Simulation summary

When gaseous IrF3(OH)⁺ (singlet, cation of: trifluoro(hydroxo)iridium) is calculated with ωB97X-D3(BJ) (remark: a ground state's spin is unsure), the max. bond angle F-Ir-O is 117 °.